First-principles data

| Crystal | Symmetry | System | Functional | Remark | Result |
|---|---|---|---|---|---|
| Ba3Sr3Mg3Zn2HgN3 | Pmmm | - | GGA-PBEsol | - | crystallographic density Dx 4.952 g/cm^3; ⟨dNN⟩ 2.612 Å; lattice parameter a 4.135 Å; lattice constant b 5.462 Å; unit cell dimension c 16.65 Å; mean Zn–neighbor distance (8 nearest neighbors) 3.457 Å |
| SrZn11 | I4_1/amd | Ag-for-Zn substitution (site 3 of 3), on 1 of 22 sublattice sites | r2SCAN+D4+SOC | doubtful: it includes the strain energy of another functional's geometry | substitution energy 0.10 eV |
| Y3RhGa3Sn2 | P-62m | (10-10) surface, 18.6 Å film | DFT-LDA | - | DOS near EF (about ±0.2 eV) 0.399 states/eV per atom |
| Li2ScMnSe4 | P2/m | S-for-Se substitution (next to 3 Li, 2 Mn and 1 Sc), on 1 of 16 sublattice sites | r²SCAN | - | DOS near EF (about ±0.4 eV) 0.207 states/eV per atom; degree of spin polarisation around EF 95.50 %; net magnetic moment of the simulation cell (spin only) 16 μB; highest spin magnetic moment among all atomic sites 4.004 μB |
| Be2SeTe | I-42d | I-for-Se substitution, on 1 of 16 sublattice sites | r²SCAN | doubtful | substitution energy 2.99 eV |
| SrBiF5 | C2/c | (010) surface plane, 8.0-Å-thick slab | GGA-PBEsol | - | calculated minimum vertical band gap 4.442 eV |
| U3Ru2NiAl3 | P31m | neutral Ru-on-U antisite defect, 27-atom simulation cell | GGA-PBEsol | - | DOS near EF (about ±0.4 eV) 1.430 states/eV per atom; degree of spin polarisation around EF 30.54 %; net magnetic moment of the simulation cell (spin only) 9.447 μB; highest spin magnetic moment among all atomic sites 1.743 μB |
| Al2GeSe | I-42d | S-for-Se substitution, on 1 of 10 sublattice sites | r²SCAN | - | substitution energy -0.25 eV |